Simulation summary

Task: estimate the transition-state theory on r²SCAN+rVV10 (no better than guessing on published processes) result for the initial uptake of (1-ethyl-1,4-cyclohexadiene)(ethylbenzene)ruthenium with no inhibitor on bare Ru(0001) versus bare amorphous HfO2 (precursor at 10 Pa) (remark: this method missed its lab check on sticking probabilities; first steps on ideal surfaces, not a film's selectivity; one patch of a glass that a learned potential made; this approach missed its lab check on selectivity; uptake on Ru(0001) may be too high; uptake on bare HfO2 is rough).
Answer: uptake rate ratio, Ru(0001) versus bare HfO₂ (log10), at 150 °C 0.0 and uptake rate ratio, Ru(0001) versus bare HfO₂ (log10), at 350 °C 3.0